Simulation summary

Ta on Si's site at the perfect screw dislocation in SiC (F-43m) (Burgers vector 1/2⟨110⟩, line along ⟨110⟩, core structure: glide set, reconstructed with a double period, one defect per 12.3 Å of line) was studied in DFT-r2SCAN (remark: this method missed its lab check in Si), where its Eb to the dislocation (q = +1, Eb > 0 attractive) equals 1.22 eV.

Interstitial O at the core of the 90° Shockley partial dislocation with B core atoms in BAs (boron arsenide) (F-43m) (Burgers vector 1/6⟨112⟩, line along ⟨110⟩, glide plane (111), core structure: glide set, with the double-period reconstruction, one defect per 13.5 Å of line) was studied in HSE06 on r²SCAN geometries (remark: the same calculation in r2SCAN missed its lab check in Si), where its dislocation binding energy for a Fermi level 0.13 eV above the valence band maximum, positive if attractive equals 2.34 eV and its dislocation binding energy for a Fermi level 0.98 eV above the valence band maximum, positive if attractive equals 2.34 eV.

Within HSE06 on r²SCAN geometries, interstitial F at the core of the 90° Shockley partial dislocation with Ga core atoms in GaSb (gallium antimonide) (F-43m) (Burgers vector 1/6⟨112⟩, line along ⟨110⟩, glide plane (111), core structure: glide set, with the double-period reconstruction, one defect per 17.3 Å of line) (remark: the same calculation in r2SCAN missed its lab check in Si; depends on the cell, as carriers may sit on the other dislocation; an electronic state is unsure) is found to have a dislocation binding energy for a Fermi level 0.1 eV above the valence band maximum, positive if attractive of 0.06 eV and a dislocation binding energy for a Fermi level 0.68 eV above the valence band maximum, positive if attractive of 0.13 eV.

Within DFT-r2SCAN, interstitial O at the perfect basal screw dislocation in AlN (P63mc) (Burgers vector 1/3⟨11-20⟩, line along ⟨11-20⟩, core structure: shuffle set, in the middle of a six-membered ring, one defect per 12.4 Å of line) (remark: this method missed its lab check in Si; the core shifts or is rebuilt, so it depends on the defects' spacing) is found to have a dislocation binding energy for a Fermi level 0.28 eV above the valence band maximum, positive if attractive of 3.11 eV and a dislocation binding energy for a Fermi level 4.6 eV above the valence band maximum, positive if attractive of 1.50 eV.

Cd substituting for Ga at a mixed (a+c) threading dislocation in GaN (gallium nitride) (P6₃mc) (b = (1/3)⟨11-23⟩, u = [0001], gliding on (1-100), lowest-energy core of those found, linear defect density 1/(10.4 Å)) was studied in DFT-r2SCAN (remark: this method missed its lab check in Si; may not be converged with the cell's size; the clean core glided as it trapped holes), where its dislocation binding energy for a Fermi level 0.5 eV above the valence band maximum, positive if attractive equals 2.27 eV and its dislocation binding energy for a Fermi level 1.99 eV above the valence band maximum, positive if attractive equals 1.83 eV.

Within DFT-r2SCAN, interstitial S at the 90° Shockley partial in Si (Fd-3m) (Burgers vector 1/6⟨112⟩, line along ⟨110⟩, glide plane (111), core structure: glide set, with the single-period reconstruction, one defect per 15.4 Å of line) (remark: this method missed its lab check) is found to have a dislocation binding energy for a Fermi level 0.08 eV above the valence band maximum, positive if attractive of 1.67 eV and a dislocation binding energy for a Fermi level 0.59 eV above the valence band maximum, positive if attractive of 1.67 eV.

Within DFT-r2SCAN, the Ga vacancy at the P core of the Lomer edge dislocation in GaP (F-43m) (Burgers vector 1/2⟨110⟩, line along ⟨110⟩, glide plane (001), core structure: 5/7 ring, one defect per 15.4 Å of line) (remark: this method missed its lab check in Si; may be much too strong, as the cell's other dislocations add to the shear; includes the potential of a charged line, which depends on the cell; the crystal between the cell's cores is strongly sheared) is found to have a dislocation binding energy with the Fermi level at the middle of the band gap, positive if attractive, defect charge -2 in the bulk and -1 at the dislocation core of 2.18 eV, an Eb to the dislocation (q = -1, Eb > 0 attractive) of 2.52 eV, an Eb to the dislocation (q = -2, Eb > 0 attractive) of 1.97 eV and an Eb to the dislocation (q = -3, Eb > 0 attractive) of 2.21 eV.

Germanium interstitial at the 90° Shockley partial in Ge (germanium) (Fd-3m) (Burgers vector 1/6⟨112⟩, line along ⟨110⟩, glide plane (111), core structure: glide set, with the single-period reconstruction, one defect per 16.1 Å of line) was studied in DFT-r2SCAN (remark: this method missed its lab check in Si; may include the metastable core's own relaxation), where its dislocation binding energy for a Fermi level 0.02 eV above the valence band maximum, positive if attractive equals 2.02 eV and its dislocation binding energy for a Fermi level 0.25 eV above the valence band maximum, positive if attractive equals 2.31 eV.

Within RPBE on PBEsol geometries, Ta on Mo's site at the ⟨100⟩ edge dislocation in Mo (Im-3m) (Burgers vector ⟨100⟩, line along ⟨011⟩, glide plane (011), one defect per 8.9 Å of line) (remark: the same calculation in r2SCAN missed its lab check in other metals) is found to have a defect–dislocation interaction energy, with attraction counted as positive of 0.23 eV.

Ga-site Sn at the Ga core of the 90° Lomer dislocation in GaAs (gallium arsenide) (F-43m) (Burgers vector 1/2⟨110⟩, line along ⟨110⟩, glide plane (001), core structure: 5/7 ring, one defect per 16.0 Å of line) was studied in HSE06 on r²SCAN geometries (remark: the same calculation in r2SCAN missed its lab check in Si; includes the potential of a charged line, which depends on the cell; the crystal between the cell's cores is strongly sheared), where its Eb to the dislocation (q = +1, Eb > 0 attractive) equals 0.84 eV.

Within HSE06 on r²SCAN geometries, Si on P's site at the In core of the 30° Shockley partial in InP (F-43m) (Burgers vector 1/6⟨112⟩, line along ⟨110⟩, glide plane (111), core structure: glide set, with its core atoms paired along the line, one defect per 16.7 Å of line) (remark: the same calculation in r2SCAN missed its lab check in Si; includes the potential of a charged line, which depends on the cell) is found to have a binding energy to the dislocation, positive if they attract, Fermi level 65% of the way up the gap, charge +1 at the core and -1 in the bulk of 0.55 eV and an Eb to the dislocation (q = -1, Eb > 0 attractive) of 0.15 eV.

Hydrogen interstitial at the 30° Shockley partial in C (carbon) (Fd-3m) (Burgers vector 1/6⟨112⟩, line along ⟨110⟩, glide plane (111), core structure: glide set, with its core atoms paired along the line, one defect per 10.1 Å of line) was studied in HSE06 on r²SCAN geometries (remark: the same calculation in r2SCAN missed its lab check in Si; the core shifts or is rebuilt, so it depends on the defects' spacing), where its dislocation binding energy for a Fermi level 0.07 eV above the valence band maximum, positive if attractive equals 2.33 eV and its dislocation binding energy for a Fermi level 5.13 eV above the valence band maximum, positive if attractive equals 3.89 eV.

Within DFT-PBEsol, W-site P at an edge dislocation with b ∥ ⟨100⟩ in W (tungsten) (Im-3m) (b = ⟨100⟩, line direction ⟨011⟩, slip plane (011), defect spacing of 8.9 Å along the line) (remark: the same calculation in r2SCAN missed its lab check) is found to have a defect–dislocation interaction energy, with attraction counted as positive of 3.18 eV.

Within DFT-r2SCAN, arsenic on the aluminum sublattice at the Al-core 30° Shockley partial dislocation in AlAs (aluminum arsenide) (F-43m) (Burgers vector 1/6⟨112⟩, line along ⟨110⟩, glide plane (111), core structure: glide set, with its core atoms paired along the line, one defect per 16.1 Å of line) (remark: this method missed its lab check in Si) is found to have an Eb to the dislocation (q = 0, Eb > 0 attractive) of 1.29 eV.

Ta-site Ge at an edge dislocation with b ∥ ⟨100⟩ in Ta (tantalum) (Im-3m) (b = ⟨100⟩, line direction ⟨011⟩, slip plane (011), defect spacing of 9.3 Å along the line) was studied in r²SCAN on PBEsol geometries (remark: this method missed its lab check), where its defect–dislocation interaction energy, with attraction counted as positive equals 1.94 eV.

O_i at the 71° mixed 1/2⟨111⟩ dislocation in Nb (niobium) (Im-3m) (dislocation with b = 1/2⟨111⟩ lying along ⟨111⟩ in the (110) slip plane, defect–image distance 8.5 Å along the line) was studied in RPBE on PBEsol geometries (remark: the same calculation in r2SCAN missed its lab check in other metals), where its defect–dislocation interaction energy, with attraction counted as positive equals 0.18 eV.